Fr2TlInCl6 (Fm-3m) by PBEsol+SOC -> lowest optical-branch frequency at the BZ center (negative for an imaginary mode) -25.94 cm⁻¹
CuHg2GaSe4 (I-42m) by r²SCAN -> lowest optical-branch frequency at the BZ center (negative for an imaginary mode) 32.02 cm⁻¹
Ge5C3 (R3m) by HSE -> lowest optical-branch frequency at the BZ center (negative for an imaginary mode) 53.15 cm⁻¹
OsAlO4 (P21/c) by CHGNet 0.3.0 (machine-learned potential) -> lowest optical-branch frequency at the BZ center (negative for an imaginary mode) 98.20 cm⁻¹
RuCuAl4 (R-3m) by GGA-PBEsol -> lowest optical-branch frequency at the BZ center (negative for an imaginary mode) 93.96 cm⁻¹, basal-plane resistivity due to electron-phonon scattering at 300 K 12.29 μΩ-cm, phonon-limited electrical resistivity ρc at 300 K 32.84 μΩ-cm, electron-phonon coupling constant λ 0.429, conduction-electron mean free path at 300 K 8.469 nm
ZnMoO4 (I41/a) by r²SCAN -> lowest optical-branch frequency at the BZ center (negative for an imaginary mode) -50.45 cm⁻¹
WO2 (Fm-3m) by r²SCAN -> lowest optical-branch frequency at the BZ center (negative for an imaginary mode) -226.7 cm⁻¹
MgTiRhIn (F-43m), on the lattice of MgTiRhAl by PET-OMat-S+D3(BJ) (machine-learned potential) -> lowest optical-branch frequency at the BZ center (negative for an imaginary mode) 204.2 cm⁻¹
IrSi (P4/nmm) by LDA -> lowest optical-branch frequency at the BZ center (negative for an imaginary mode) 87.56 cm⁻¹
Sr3SSe2 (P-3m1), -0.5% uniaxial strain along [1-100] by r²SCAN -> lowest optical-branch frequency at the BZ center (negative for an imaginary mode) 79.56 cm⁻¹
NbVPd2 (P4/mmm), on the lattice of TaNbPd2 by MACE-MPA-0 (machine-learned potential) -> lowest optical-branch frequency at the BZ center (negative for an imaginary mode) 103.3 cm⁻¹
Cs2RbI3 (P-3m1) by GGA-PBEsol -> lowest optical-branch frequency at the BZ center (negative for an imaginary mode) 33.98 cm⁻¹, ⟨ε∞⟩ 2.876, long-wavelength index of refraction (isotropic average) 1.696, double refraction (ne − no) 0.003
SrZnGa (Imm2) by GGA-PBEsol -> lowest optical-branch frequency at the BZ center (negative for an imaginary mode) 59.74 cm⁻¹, electron-phonon coupling constant λ 0.448, conduction-electron mean free path at 300 K 5.445 nm
TaPd (P4/nmm) by r²SCAN -> lowest optical-branch frequency at the BZ center (negative for an imaginary mode) 132.8 cm⁻¹
InGaPSb (P3m1), +2.25% shear strain between [0001] and [1-100] by MACE-MPA-0 (machine-learned potential) -> lowest optical-branch frequency at the BZ center (negative for an imaginary mode) 50.30 cm⁻¹
YTlGeI6 (P312) by SevenNet-l3i5 (machine-learned potential) -> lowest optical-branch frequency at the BZ center (negative for an imaginary mode) 19.83 cm⁻¹
LaPdSn2Si (I4mm) by GGA-PBEsol -> lowest optical-branch frequency at the BZ center (negative for an imaginary mode) 77.11 cm⁻¹
TiRh2Al3 (P4/mmm) by GGA-PBEsol -> lowest optical-branch frequency at the BZ center (negative for an imaginary mode) 116.6 cm⁻¹, basal-plane resistivity due to electron-phonon scattering at 300 K 16.47 μΩ-cm, phonon-limited electrical resistivity ρc at 300 K 19.22 μΩ-cm, electron-phonon coupling constant λ 0.214, conduction-electron mean free path at 300 K 10.96 nm
CaAuZn2Sn (I4mm) by PET-MAD-S 1.6 (machine-learned potential) -> lowest optical-branch frequency at the BZ center (negative for an imaginary mode) 60.55 cm⁻¹
GaAl2PSb2 (P3m1), +2.4% biaxial strain in the (0001) plane by r²SCAN -> lowest optical-branch frequency at the BZ center (negative for an imaginary mode) 50.46 cm⁻¹, κl,avg (300 K) 15.61 W/m-K, basal-plane (⊥ c) lattice thermal conductivity at T = 300 K 15.58 W/m-K, κph ∥ c at 300 K 15.65 W/m-K, average κL at 300 K (isotopically pure) 15.90 W/m-K
BaBiPO6 (P312) by r²SCAN -> lowest optical-branch frequency at the BZ center (negative for an imaginary mode) 93.23 cm⁻¹, ⟨ε∞⟩ 3.950, long-wavelength index of refraction (isotropic average) 1.987, double refraction (ne − no) -0.344
CuNb2Sb3 (P-4m2) by HSE -> lowest optical-branch frequency at the BZ center (negative for an imaginary mode) 93.76 cm⁻¹
laitakarite (Bi4Se3) (R-3m), -3% uniaxial strain along [1-100] by GFN1-xTB (tight binding) -> lowest optical-branch frequency at the BZ center (negative for an imaginary mode) 22.28 cm⁻¹
TiZnNi6 (Cmmm), on the lattice of ZrTiNi6 by r²SCAN -> lowest optical-branch frequency at the BZ center (negative for an imaginary mode) 97.76 cm⁻¹